Compound; Space group; System; Method; Remark; Calculated minimum direct energy gap [eV]
Pb2ZrSnO6; I4mm; -; PBE; -; 2.594
Zn₃GeO₄; R3m, rhombohedral; -; LDA; doubtful: the gap is so narrow that the bands may be crossed or inverted; 0.654
In3GaAl4O12; R3; -; PBEsol; -; 2.663
YScGaN3; P3m1; on the lattice of YScInN3; HSE03; -; 2.778